Hf3 Se8 Sn1 (P-3m1), +1.6% equibiaxial strain in (0001)
functional: PBE+D3(BJ)
strain normal to the (0001) plane: -1.127 %

Co1 Ru1 (Pm-3m)
functional: GGA-PBEsol
remark: without LO-TO splitting
highest zone-center phonon frequency: 219 cm-1